Computed values

formula & symmetry & method & calculated density [g/cm³] & mean NN distance [Å] & unit-cell parameter a [Å] & length of lattice vector c [Å] & mean Sn-site bond distance (CN = 12) [Å] & measured \\
\hline
hcp Sn & P63/mmc & r2SCAN & 7.294 & 3.321 & 3.418 & 5.342 & 3.369 & Sn (A5, I41/amd): density = 7.3 g/cm³ (298 K) \\